| Crystal | Case | Functional | Remark | Isotropic hyperfine parameter a(⁶⁹Ga) [MHz] | Anisotropic part (A∥ − a_iso)/2 of the ⁶⁹Ga hyperfine interaction [MHz] |
|---|---|---|---|---|---|
| gallium mononitride | interstitial Co atom, charge +2, spin 3/2, about C3v symmetry, nucleus: Ga with 4 N at 1.93 to 2.00 Å, 4.04 Å from the atom with the most spin, mean of 3 alike | r2SCAN on HSE06 geometries | the isotropic part lacks core polarization; in a test radical the isotropic part was over 25% off the all-electron value | 6.49 | 1.07 |
| β-gallium sesquioxide | pair made of an O self-interstitial and Al replacing Ga, charge +1, spin 1/2, on the Ga site with 6 O at a mean 2.00 Å, about C1 symmetry, nucleus: Ga with 4 O at 1.79 to 2.06 Å, 2.41 Å from the atom with the most spin | r2SCAN on HSE06 geometries | the isotropic part lacks core polarization; in a test radical the isotropic part was over 25% off the all-electron value | -7.39 | 1.16 |